Simulation summary

Cl on O's site in amorphous InGaZnO4, at an O site originally bonded to Ga at 1.82 Å, In at 2.10 Å, In at 2.11 Å
functional: DD-PBE0
remark: a learned potential made the glass; not checked against measurements; one site in one model
reaction energy of filling the O vacancy (negative if favourable) (from ½Cl2, charge 0 when empty and +1 when filled, Fermi level at the conduction band minimum): -2.03 eV
reaction energy of filling the O vacancy (negative if favourable) (from ½Cl2, charge +2 when empty and +1 when filled, Fermi level at the conduction band minimum): -3.10 eV